Simulation summary

Within DFT-PBE, Rb4MoSe2S2 in Cmm2 is found to have a mean nearest-neighbour distance of Se of 2.481 Å.